Simulation summary

SevenNet-l3i5 (machine-learned potential) gives Bi at the Pd position in L12 SnPd3 [Pm-3m] (1 in every 24 substituted) an energy of substitution of 1.23 eV.

DFT (PBEsol) predicts that the (001) surface plane of orthorhombic hafnium zirconium copper silicide (HfZrCuSi4) [Cmcm] (5.5 Å slab) has a surface energy γ of 2.06 J/m².